Calculated properties

[DFT (r2SCAN)] Mg6Cu16Si7-type Ni16Hf6Ge7: mean phonon frequency (Hf) = 116 cm-1, mean phonon frequency (Ni) = 196 cm-1, mean phonon frequency (Ge) = 203 cm-1
[r2SCAN+rVV10] zinc-blende HgSe [F-43m, No. 216]: mean phonon frequency (Hg) = 56 cm-1, mean phonon frequency (Se) = 145 cm-1
[DFT (r2SCAN)] Ca3CuRhO6 [C2/c]: mean phonon frequency = 316 cm-1, Debye temperature of the mean phonon frequency = 606 K, widest phonon gap = 21 cm-1, zero point energy = 58.8 meV/atom, isochoric specific heat at 298 K = 0.580 J/(g K)
[DFT (r2SCAN)] Al5Co6Fe [Cmmm, No. 65]: mean phonon frequency (Fe) = 236 cm-1, mean phonon frequency (Co) = 224 cm-1, mean phonon frequency (Al) = 329 cm-1
[DFT (r2SCAN)] olivine-type GaYCaO4: mean phonon frequency (Ca) = 241 cm-1, mean phonon frequency (Y) = 184 cm-1, mean phonon frequency (Ga) = 250 cm-1, mean phonon frequency (O) = 422 cm-1
[DFT (r2SCAN)] LiSrPO4 [P61]: mean phonon frequency (Li) = 449 cm-1, mean phonon frequency (Sr) = 131 cm-1, mean phonon frequency (P) = 642 cm-1, mean phonon frequency (O) = 491 cm-1
[DFT (r2SCAN)] Rh2Cs3F9 [P63/mmc, No. 194]: mean phonon frequency (Cs) = 58 cm-1, mean phonon frequency (Rh) = 244 cm-1, mean phonon frequency (F) = 291 cm-1
[DFT (r2SCAN)] Ba3CrN3 [P63/m]: mean phonon frequency (Ba) = 90 cm-1, mean phonon frequency (Cr) = 342 cm-1, mean phonon frequency (N) = 413 cm-1